Calculated properties

[HSE06+D3(BJ)//r2SCAN+rVV10] 6-atom Pt cluster adsorbed on Si(111) whose top Si atoms each carry one CH3, most stable cluster geometry obtained, surface reaction not included (remark: the same calculation in r2SCAN+rVV10 missed its lab check; a larger cell may hold a lower, longer shape; rests on an intact structure that is metastable against reacting with the surface): mean adsorption energy per atom relative to free atoms (positive = exothermic) = 3.11 eV, energy required to break up into separate 4- and 2-atom clusters on the surface = 3.14 eV